| crystal | system | functional | remark | base-10 logarithm of the defect diffusion coefficient (cm²/s) parallel to [010] at 300 °C |
|---|---|---|---|---|
| the Si vacancy on Mo/Si-terminated C11b MoSi2(103) | ideal cut | PBEsol + transition-state theory with r2SCAN vibrations | the same calculation in r2SCAN missed its lab check on pure metals' adatoms; this ideal face wouldn't be stable in equilibrium | -11.7 |